Calculated properties

| Compound | Symmetry | Theory | Result |
|---|---|---|---|
| Pt$_2$CuSn | P4/mmm, tetragonal | r2SCAN | absorptive part of the interband relative permittivity at 0.5 eV 25; absorptive part of the interband relative permittivity at 0.75 eV 15; absorptive part of the interband relative permittivity at 1 eV 12; absorptive part of the interband relative permittivity at 1.25 eV 10; absorptive part of the interband relative permittivity at 1.5 eV 14; absorptive part of the interband relative permittivity at 2 eV 20 |
| Cs$_2$KCd$_2$Br$_7$ | I4/mmm, tetragonal | r2SCAN+rVV10 | formation energy relative to the convex hull 40 meV atom⁻¹; cohesive energy per atom 2.83 eV per atom; crystallographic density D$_x$ 4.28 g/cm3 |
| Fe$_4$Ir | I4/m, tetragonal | r2SCAN | DOS at E$_F$ 0.43 per eV per atom |
| PbNiCr2O8 | P-3m1 | r2SCAN+U | total magnetic moment per atom 0.17 μ_B/atom |